{"compound": "CoNi2Cu2", "space_group": "R3m", "system": "-0.5% biaxial strain in the (0001) plane", "method": "PBE", "magnetic moment per atom [μB/atom]": 0.46}
{"compound": "InSn₂NbO₆ (indium tin niobium oxide)", "space_group": "No. 123", "system": "on the lattice of InPb2NbO6", "method": "r²SCAN", "theoretical minimum direct energy gap [eV]": 1.696}